Computed values

Formula & Case & Functional & Remark & Result \\
\hline
otherwise H-terminated Si(001)-(2×1) & reaction AsH2* + H* → AsH* + H2(g) (elimination from an adsorbed fragment; the group's H leaves with the other site's H, and its As atom bonds to that site) at the two atoms of one dimer (Si-AsH2 and Si-H), A = 2.36 nm² per surface cell & transition-state theory on HSE06-D3(BJ)//r2SCAN+rVV10 & not checked against measurements; a structure isn't fully relaxed & log10 of k in 1/s for the activated step at a temperature of 400 °C -3.9; log10 of k in 1/s for the activated step at a temperature of 600 °C 0.4; log10 of k in 1/s for the activated step at a temperature of 800 °C 3.2; log10 of k in 1/s for the activated step at a temperature of 1000 °C 5.0 \\
α-cristobalite SiO₂(101) with 4.9 Q3 silanols (single Si-OH) per nm² & reaction O-SiH3* + H2O → O-SiH2(OH)* + H2 (co-reactant's ligand exchange; following O-H* + SiH3(NiPr2) → O-SiH3* + HNiPr2; the grafted Si is bonded to one O of the surface), A = 1.63 nm² per surface cell & transition-state theory on r2SCAN+rVV10 & this method missed its lab check on barriers & log k (base 10, s⁻¹) referenced to the adsorbed state, T = 300 °C 1.2; log k (base 10, s⁻¹) referenced to the adsorbed state, T = 400 °C 2.6 \\
otherwise clean Si0.5Ge0.5(001)-2×1, strained to the lattice of Si (−2.0%) & reaction GeH2* → GeH* + H* (decomposition of an adsorbed fragment; the group's H moves to a surface Si atom that is two bonds from its site) bridging the two atoms of one dimer (Si and Si), 2.36 nm² cell & transition-state theory on rev-vdW-DF2//r2SCAN+rVV10 & r2SCAN+rVV10 missed its lab check on barriers; one random arrangement of the alloy & log10 of k in 1/s for the activated step at a temperature of 400 °C 8.7; log10 of k in 1/s for the activated step at a temperature of 600 °C 9.8; log10 of k in 1/s for the activated step at a temperature of 800 °C 10.4; log10 of k in 1/s for the activated step at a temperature of 1000 °C 10.9 \\
β-Si3N4(0001) with 6.0 NH2 and 6.0 NH per nm² & reaction N-H* + ZrCl4 → N-ZrCl3* + HCl (first ligand exchange), 1.50 nm² cell & transition-state theory on RPBE//r2SCAN+rVV10 & r2SCAN+rVV10 missed its lab check on barriers; a higher saddle may lie on the way; other bonds change too; the products lie above the transition state & log k (base 10, s⁻¹) referenced to the adsorbed state, T = 100 °C -3.8; log k (base 10, s⁻¹) referenced to the adsorbed state, T = 200 °C -0.2; log k (base 10, s⁻¹) referenced to the adsorbed state, T = 300 °C 2.1; log k (base 10, s⁻¹) referenced to the adsorbed state, T = 400 °C 3.8 \\